We ran LDA on Mo2SnS5Se (space group No. 8) (-3% biaxial strain in the (001) plane) (remark: doubtful) and found that its E(ε) − E(0) is 13.31 meV per atom.

When B20 AlPt (-1.6% biaxial strain in the (111) plane) is calculated with EAM (force field), the E(ε) − E(0) is 2.654 meV per atom and the half-trace of the in-plane stress tensor (compression negative) is -1.716 GPa.

When SrRaSTe (space group No. 160) (+2% uniaxial strain along [0001]) is calculated with r²SCAN, the E(ε) − E(0) is 2.072 meV per atom and the uniaxial tensile stress (negative in compression) is 0.924 GPa.

When ordered Mg0.5Cd0.5PtIn (space group No. 115) (+2% biaxial strain in the (001) plane) is calculated with r²SCAN (remark: doubtful), the E(ε) − E(0) is 6.237 meV per atom.

We ran vdW-DF3-opt1 on PtSr2H4 (space group No. 139) (+1% biaxial strain in the (001) plane) and found that its E(ε) − E(0) is 0.756 meV per atom and its half-trace of the in-plane stress tensor (compression negative) is 0.975 GPa.

When alpha-NaFeO2-type HfSrN2 (-2% biaxial strain in the (0001) plane) is calculated with CHGNet 0.3.0 (machine-learned potential), the E(ε) − E(0) is 10.15 meV per atom and the half-trace of the in-plane stress tensor (compression negative) is -5.909 GPa.

We ran PET-OMat-S (machine-learned potential) on Sn2CaSb (space group No. 123) (-4.5% biaxial strain in the (001) plane, other dimensions held) and found that its E(ε) − E(0) is 36.41 meV per atom and its half-trace of the in-plane stress tensor (compression negative) is -5.181 GPa.

When AuNaRb3ICl2 (space group No. 6) (+1.5% shear strain between [100] and [010]) is calculated with PBEsol+D3, the E(ε) − E(0) is 0.189 meV per atom and the shear stress is 0.114 GPa.

When PbTl2HgBr4 (space group No. 12) (-2.25% biaxial strain in the (010) plane) is calculated with PBEsol, the E(ε) − E(0) is 2.568 meV per atom and the half-trace of the in-plane stress tensor (compression negative) is -0.568 GPa.

We ran SevenNet-0+D3(BJ) (machine-learned potential) on InS (space group R-3m) (+3% shear strain between [11-20] and [0001]) and found that its E(ε) − E(0) is 0.611 meV per atom and its shear stress is 0.247 GPa.

When ordered In0.25Ga0.75Te0.75Se0.25 (space group No. 156) (-0.75% biaxial strain in the (0001) plane) is calculated with rVV10, the E(ε) − E(0) is 0.807 meV per atom and the half-trace of the in-plane stress tensor (compression negative) is -0.566 GPa.

We ran optB88-vdW on AuAg2RbS2 (space group No. 12) (+1.6% biaxial strain in the (010) plane) (remark: doubtful: it relaxed to a cell whose proportions differ from the given one's by over 8%) and found that its E(ε) − E(0) is 1.005 meV per atom and its half-trace of the in-plane stress tensor (compression negative) is 0.369 GPa.

We ran r²SCAN on ordered AlP0.5Sb0.5 (space group No. 156) (+3% biaxial strain in the (0001) plane) and found that its E(ε) − E(0) is 20.22 meV per atom and its half-trace of the in-plane stress tensor (compression negative) is 4.161 GPa.

We ran r²SCAN on cubic BAs (space group No. 216) (+1.6% uniaxial strain along [110], other dimensions held) and found that its E(ε) − E(0) is 3.495 meV per atom and its uniaxial tensile stress (negative in compression) is 5.111 GPa.

When ordered Sc0.5In0.5N (space group No. 115) (+1.5% uniaxial strain along [001], other dimensions held) is calculated with PBEsol, the E(ε) − E(0) is 1.491 meV per atom and the uniaxial tensile stress (negative in compression) is 2.474 GPa.

When ordered Si0.5Ge0.5 (space group No. 115) (+3% uniaxial strain along [100]) is calculated with LDA, the E(ε) − E(0) is 8.140 meV per atom and the uniaxial tensile stress (negative in compression) is 3.997 GPa.